First-principles data

r2SCAN+D4 predicts that $\mathrm{P_{Ga}}^{0}$ in Al$_2$As$_2$GaP (space group P3m1, no. 156) (24-atom supercell, referenced to the pure elements) has an E$_{form}$ of 2.8 eV.
PW91 predicts that an atomically thin sheet of Bi$_2$GeTe$_4$ (space group R$\bar{3}$m, no. 166) (number of layers: 2) has a VBM depth below vacuum of 4.9 eV.
r²SCAN gives $\mathrm{Ge_{Si}}^{0}$ (site 4 of 5) in ordered TaWGe$_{1.5}$Si$_{2.5}$ (space group Pm, no. 6) (calculated in a cell of 24 atoms) a near-Fermi-level density of states (DOS, window half-width ≈ 0.4 eV) of 0.235 states/eV per atom.
optB88-vdW predicts that $\mathrm{V_{Se}}^{0}$ (site 4 of 7) in ordered WS$_{0.25}$Se$_{1.75}$ (space group P3m1, no. 156) (36-atom supercell, referenced to the pure elements) (remark: doubtful: it includes the strain energy of another functional's geometry) has an E$_{form}$ of 2.6 eV.
vdW-DF-C09 predicts that the (110) surface of Hf3TiC2N2 (space group P4mm) (4.5 Å film) has a vacuum work function of 2.7 eV.
WC predicts that the (11-20) surface of Na2TaNbO6 (space group R-3) (8.3 Å film) has a CBM depth below vacuum of 3.8 eV.
GGA-PBE gives $\mathrm{V_{La}}^{0}$ (site 4 of 6) in InLa$_6$Mg (space group Cm, no. 8) (calculated in a cell of 24 atoms) a mean outward relaxation of the nearest neighbours around the defect of -0.056 Å and a largest displacement of a host atom of 0.284 Å.
GGA-PBE gives the (110) surface of Cu$_3$Pt (space group Pmmm, no. 47) (6.5 Å thin film) (remark: doubtful) a near-Fermi-level density of states (DOS, window half-width ≈ 0.2 eV) of 0.386 states/eV per atom.